Simulation summary

| Crystal | System | Functional | Remark | Result |
|---|---|---|---|---|
| O diffusion along the coincidence interface of Rh(111) with Al-terminated α-Al2O3(0001) | matched at 3:1 surface cells, rotated by 30°, Al2O3 strained by -2.2% and -2.2% | GGA-PBEsol | the same calculation in r2SCAN missed its lab check; an idealized interface; a lower path may exist; the cell's two interfaces act on each other across the thin layer | energy barrier for interstitial oxygen migration parallel to [1̄01] 1.25 eV; energy barrier for interstitial oxygen migration parallel to [12̄1] 1.25 eV |
| O diffusion along the Σ5 (001) twist grain boundary in fcc Rh | - | RPBE | the same calculation in r2SCAN missed its lab check | energy barrier for interstitial oxygen migration parallel to [310] 1.03 eV; energy barrier for interstitial oxygen migration parallel to [1̄30] 1.03 eV |